Computed values

monoclinic HfO2 (space group P21/c), interstitial F next to interstitial H, charge -1, spin 1/2, about C1 symmetry, nucleus: F with 3 Hf at 2.10 to 2.49 Å and 2 O at 2.25 Å, part of the defect, 3.45 Å from the atom with the most spin / DD-PBE0 on HSE06 geometries (remark: this charge is never the stable one) / a_iso(¹⁹F): 3.96 MHz / anisotropic ¹⁹F hyperfine constant b (A∥ = a + 2b): 2.54 MHz / Voronoi atomic spin population ρ: 0.003 electrons
α-quartz SiO2 (space group P3221), N on O's site next to interstitial F, charge +1, spin 1/2, about C1 symmetry, nucleus: F with 1 N at 1.33 Å, part of the defect, 1.33 Å from the atom with the most spin / HSE06 (remark: in a test radical the isotropic part was over 25% off the all-electron value) / a_iso(¹⁹F): 177 MHz / anisotropic ¹⁹F hyperfine constant b (A∥ = a + 2b): 339 MHz
4H-SiC (space group P6₃mc), F-for-C substitution, 4H polytype, charge +2, spin 1/2, on the quasi-cubic site of C, about Cs symmetry, nucleus: F with 2 Si at 1.87 to 1.90 Å, part of the defect, 2.5 Å from the atom with the most spin / r2SCAN on HSE06 geometries (remark: this charge is never the stable one; in a test radical the isotropic part was over 25% off the all-electron value) / a_iso(¹⁹F): 1861 MHz / anisotropic ¹⁹F hyperfine constant b (A∥ = a + 2b): 55.2 MHz
indium gallium zinc oxide InGaZnO₄ (space group P2/m), F–Li defect pair (F_O–Li_Zn), Ga and Zn ordered in rows, charge +1, spin 1/2, on the O site with 3 In and 1 Zn at a mean 2.12 Å, about Cs symmetry, nucleus: F with 1 Li at 2.08 Å and 3 In at 2.28 to 2.32 Å, part of the defect, 2.83 Å from the atom with the most spin / DD-PBE0 on HSE06 geometries / a_iso(¹⁹F): -2.73 MHz / anisotropic ¹⁹F hyperfine constant b (A∥ = a + 2b): 10.6 MHz / Voronoi atomic spin population ρ: 0.003 electrons